* Ca2Si [Fm-3m], carriers: holes: HSE06 with spin-orbit coupling where it matters, at 300 K valence-band DOS effective mass m_d* from HSE06 23.95 m_0